Simulation summary

AlRuCl6 [No. 166], +2% [0001] uniaxial strain by r²SCAN+rVV10 (remark: not the ground state; doubtful: the run may have ended in a false, metastable or unconverged electronic or spin state) → highest zone-centre vibration of the computed cell 562.2 cm⁻¹
AgCo2Sc [No. 123] by PET-OMat-S (machine-learned potential) → highest zone-centre vibration of the computed cell 276.4 cm⁻¹
BaSrZr2O6 [P-6m2] by rigid-ion Morse (force field) → highest zone-centre vibration of the computed cell 978.0 cm⁻¹
ordered Mg0.75Zn0.25Te [No. 25] by HSE06 → highest zone-centre vibration of the computed cell 279.4 cm⁻¹